ZrRu2Nb2N5 in Imm2 by PBE => distance from nitrogen to the furthest atom in its first coordination sphere 2.316 Å
orthorhombic Sc3Ta3Al2N2 in Amm2, under uniaxial strain of +1% in the [100] direction by PBEsol => distance from nitrogen to the furthest atom in its first coordination sphere 2.249 Å, average transverse strain -0.279 %
monoclinic AlP2N3 in C2/m, +0.5% (001) biaxial strain by rev-vdW-DF2 => distance from nitrogen to the furthest atom in its first coordination sphere 1.887 Å, strain perpendicular to the (001) plane -0.514 %
orthorhombic InAl2N3 in Cmc21, +2% (001) biaxial strain by r2SCAN => distance from nitrogen to the furthest atom in its first coordination sphere 1.920 Å, strain perpendicular to the (001) plane -1.261 %
monoclinic Ge5SiN8 in Pm, -3.6% (001) biaxial strain by PBEsol => distance from nitrogen to the furthest atom in its first coordination sphere 1.854 Å, strain perpendicular to the (001) plane 2.916 %
monoclinic GaIn3N4 in Pm, -1% (001) biaxial strain by PBE => distance from nitrogen to the furthest atom in its first coordination sphere 2.226 Å, strain perpendicular to the (001) plane 0.800 %
monoclinic GaAl2BN4 in Pm, 6 GPa by PBE => distance from nitrogen to the furthest atom in its first coordination sphere 1.988 Å, relative change in volume ΔV/V0 -2.704 %
orthorhombic Sc3AlN4 in Pmmm, -0.75% (100) biaxial strain by r2SCAN => distance from nitrogen to the furthest atom in its first coordination sphere 2.266 Å, strain perpendicular to the (100) plane 0.324 %
monoclinic In2GaAl3N6 in Cm, -0.75% (001) biaxial strain by PBEsol => distance from nitrogen to the furthest atom in its first coordination sphere 2.155 Å, strain perpendicular to the (001) plane 0.622 %
monoclinic Ge3Sn3N8 in Pm, under uniaxial strain of -2% in the [001] direction by PBE => distance from nitrogen to the furthest atom in its first coordination sphere 2.074 Å, average transverse strain 0.560 %
monoclinic WMoN3F3 in Cm, -2.4% (100) biaxial strain by PBEsol => distance from nitrogen to the furthest atom in its first coordination sphere 1.849 Å, strain perpendicular to the (100) plane 0.620 %
monoclinic Sc4AlInN6 in C2/m, under uniaxial strain of +0.5% in the [010] direction by PBEsol => distance from nitrogen to the furthest atom in its first coordination sphere 2.392 Å, average transverse strain -0.104 %
monoclinic GeSi5N8 in Pm, +1.5% (001) biaxial strain by PBEsol => distance from nitrogen to the furthest atom in its first coordination sphere 1.844 Å, strain perpendicular to the (001) plane -1.125 %
orthorhombic NbNBr in Pmn21 by r2SCAN+D3(BJ) => distance from nitrogen to the furthest atom in its first coordination sphere 2.070 Å
TaNbCN in Pmm2, -1.2% biaxial strain in the (010) plane by PBEsol => distance from nitrogen to the furthest atom in its first coordination sphere 2.238 Å, strain perpendicular to the (010) plane 0.702 %
orthorhombic W2VCrN4 in Pmm2, under uniaxial strain of +1% in the [100] direction by PBE => distance from nitrogen to the furthest atom in its first coordination sphere 2.158 Å, average transverse strain -0.235 %
orthorhombic In2Ga2N3As in Pmm2, +1% (100) biaxial strain by PBEsol => distance from nitrogen to the furthest atom in its first coordination sphere 2.187 Å, strain perpendicular to the (100) plane -0.825 %
monoclinic TaNb2CN2 in C2, +2.4% (100) biaxial strain by LDA => distance from nitrogen to the furthest atom in its first coordination sphere 2.282 Å, strain perpendicular to the (100) plane -1.558 %
orthorhombic Hf2ZrNb2N5 in Immm by PBEsol => distance from nitrogen to the furthest atom in its first coordination sphere 2.249 Å
orthorhombic ZrNb2N3 in Immm, +2.4% (100) biaxial strain by PBE => distance from nitrogen to the furthest atom in its first coordination sphere 2.319 Å, strain perpendicular to the (100) plane -1.560 %
monoclinic Y6ScGaN8 in P2/m, +2.4% (001) biaxial strain by PBEsol => distance from nitrogen to the furthest atom in its first coordination sphere 2.480 Å, strain perpendicular to the (001) plane -1.278 %
orthorhombic YScAl2N4 in Pmm2, -3% (001) biaxial strain by PBE => distance from nitrogen to the furthest atom in its first coordination sphere 2.357 Å, strain perpendicular to the (001) plane 1.463 %
monoclinic InGaAl2N4 in Pm, under uniaxial strain of +1.5% in the [100] direction by PBEsol => distance from nitrogen to the furthest atom in its first coordination sphere 2.164 Å, average transverse strain -0.323 %
monoclinic InAl3N4 in Cm, under uniaxial strain of +0.5% in the [001] direction by PBEsol => distance from nitrogen to the furthest atom in its first coordination sphere 2.121 Å, average transverse strain -0.132 %
YGaAlN3 in P21, +0.8% uniaxial strain along [010] by PBE => distance from nitrogen to the furthest atom in its first coordination sphere 2.023 Å, average transverse strain -0.221 %
WMo2N3 in Cmc21 by r2SCAN => distance from nitrogen to the furthest atom in its first coordination sphere 2.199 Å
orthorhombic Sc3Al2N5 in Immm, -0.5% (001) biaxial strain by PBEsol => distance from nitrogen to the furthest atom in its first coordination sphere 2.243 Å, strain perpendicular to the (001) plane 0.221 %
orthorhombic MnSiN2 in Pna21, +1% (010) biaxial strain by r2SCAN => distance from nitrogen to the furthest atom in its first coordination sphere 1.754 Å, strain perpendicular to the (010) plane -0.805 %
orthorhombic Nb3MoN4 in Pmm2, under uniaxial strain of +1.5% in the [010] direction by r2SCAN => distance from nitrogen to the furthest atom in its first coordination sphere 2.245 Å, average transverse strain -0.301 %
orthorhombic WMoN2 in Imm2, under uniaxial strain of +1% in the [010] direction by PBEsol => distance from nitrogen to the furthest atom in its first coordination sphere 2.184 Å, average transverse strain -0.278 %
Au4N3Br2Cl in C2, -3% uniaxial strain along [100] by r2SCAN => distance from nitrogen to the furthest atom in its first coordination sphere 2.080 Å, average transverse strain 1.031 %
monoclinic HfTi3N4 in C2/m, +3% (001) biaxial strain by r2SCAN => distance from nitrogen to the furthest atom in its first coordination sphere 2.228 Å, strain perpendicular to the (001) plane -1.815 %